[GGA-PBEsol] monoclinic lanthanum orthotantalate, (001) surface, 11.5 Å film: IP = 5.70 eV
[GGA-PBEsol] yttrium silver selenide YAgSe₂ (P4̄2₁m), (100) surface, 6.6 Å film: IP = 5.94 eV
[r²SCAN] CaRhBi (Pnma), (100) surface, 3.6 Å film: IP = 3.53 eV
[GGA-PBEsol] As₃BGa₄Sb₂ (R3m), (112̄0) surface, 8.0 Å film: IP = 4.74 eV
[PBEsol+D3(BJ)] ClSbSe (C2/m), 2D form, 2 layers: IP = 6.01 eV
[TM] AgBSe₂ (I4̄2d), (110) surface, 10.0 Å film: IP = 5.42 eV
[r2SCAN+D3(BJ)-ATM] CdZn2Se3 (P31m), (10-10) surface, 18.4 Å film: IP = 5.86 eV
[TM] I₂PdTe (P2₁/m), 2D form, 1 layer: IP = 5.75 eV
[r²SCAN] copper cadmium indium sulfide CuCd₂InS₄ (I4̄2m), (100) surface, 11.3 Å film: IP = 5.07 eV
[GGA-PBEsol] cesium lead tin telluride Cs₂PbSn₂Te₄ (C2/m), (010) surface, 4.4 Å film: IP = 4.52 eV
[r2SCAN+D3(BJ)] AsNbO₄ (P1̄), 2D form, 1 layer: IP = 6.71 eV
[GGA-PBEsol] lanthanum chromium fluoride LaCrF₆ (Fm3̄m), (001) surface, 8.4 Å film: IP = 5.87 eV
[HISS+SOC] antiperovskite GeOSr₃ (Pnma), (100) surface, 14.2 Å film: IP = 1.92 eV
[HSE] cesium rubidium palladium selenide CsRbPdSe₂ (Imm2), (010) surface, 7.6 Å film: IP = 4.33 eV
[r²SCAN] yttrium scandium indium selenide Y₂ScIn₃Se₆ (C2/m), (010) surface, 6.0 Å film: IP = 3.87 eV
[SCAN] hexagonal lithium iodate, (101̄0) surface, 9.4 Å film: IP = 6.80 eV
[LDA] Al₃As₂P (Imm2), (010) surface, 6.0 Å film: IP = 5.73 eV
[GGA-PBEsol] scandium indium sulfide ScInS₂, slab model of the (112̄0) surface, about 7 Å thick (on the ordered crystal's own axes), with Te for the outermost S: IP = 4.73 eV
[HSE12s+SOC] LaCu2InO4 (P-3m1), (11-20) surface, 9.0 Å film: IP = 4.79 eV
[LDA] VOF3, sheet: IP = 10.09 eV
[HSE] ScSiSe3, Ge substituting for Si in a sheet, 1 in 8: IP = 6.77 eV
[GGA-PBEsol] As₂Cs₂In₂O (C2/m), (010) surface, 4.3 Å film: IP = 2.64 eV
[GGA-PBEsol] CdHK₂Sb (P2₁/m), (010) surface, 4.8 Å film: IP = 3.11 eV
[HISS] BaTlSb (P63mc), (10-10) surface, 16.7 Å film: IP = 3.47 eV